According to r2SCAN+D3(BJ)-ATM+SOC, CaRhN (space group P4/mmm, no. 123) has a formation energy of -0.75 eV per atom.
According to GGA-PBEsol, Al<sub>3</sub>Ga<sub>2</sub>N<sub>4</sub>P (space group Imm2, no. 44) has a formation energy of -0.85 eV per atom.
According to optB88-vdW, Ca<sub>2</sub>PdPt<sub>3</sub> (space group R-3m, no. 166) (remark: doubtful: it includes the strain energy of another functional's geometry) has a formation energy of -0.95 eV per atom.
At the SCAN+rVV10 level, LaZnPO (space group R-3m) (remark: doubtful: it includes the strain energy of another functional's geometry) shows a formation energy of -2.13 eV per atom.